First-principles data

Compound, Space group, System, Functional, Result
CaMg2Sb2, "P-3m1, no. 164", -, DD-PBE0, calculated minimum direct band gap 1.901 eV
S2Te2TiV, "P-6m2, no. 187", -, r2SCAN+rVV10, average volume per atom 22.4 Å3/atom
fcc Ir, -, -0.8% biaxial strain in the (111) plane, r2SCAN, ρλ perpendicular to the c-axis 3.733 10⁻¹⁶ Ω m²; ρ × λ parallel to the c axis 3.650 10⁻¹⁶ Ω m²; ΔE vs. the undeformed cell 4.709 meV/atom; average in-plane stress (σ_xx + σ_yy)/2 (tensile > 0) -6.859 GPa
BiCu2LiS4, "I-42m, no. 121", +1.5% biaxial strain in the (001) plane, LDA, electronic DOS in a window of about ±0.2 eV centered on the Fermi energy 0.450 states/eV per atom
Pb3ZnSeTe3, Amm2, -, r2SCAN, calculated electronic band gap 1.00 eV
Ga2In3Sb5, "R3m, no. 160", -, PBEsol, average volume per atom 32.2 Å3/atom
Pb3Se4, "C2/m, no. 12", -, r2SCAN, Pb-site bond length averaged over the 6 nearest neighbours 2.987 Å
PdPtTa2, "Amm2, no. 38", -, MACE-MPA-0 (machine-learned potential), ΔE_f -0.39 eV per atom